Simulation summary

formula  space group  case  functional  remark  result  expt.
NdNiAl2  Cmcm, #63  +2% uniaxial strain along [001]  PBEsol  doubtful: the cells may be in different spin or electronic states, so their differences needn't come from the stated change  average lateral strain -0.621 %  -
rocksalt SnTe  -  -  mBJ  -  strong-absorption onset (α = 10 μm⁻¹) 0.814 eV; 589 nm reflectivity 72.97 %; refractive index at 589 nm 3.024; optical constant k at λ = 589 nm 5.344; refractive index at 193 nm 1.510; optical constant k at λ = 193 nm 1.719  refractive index 6.5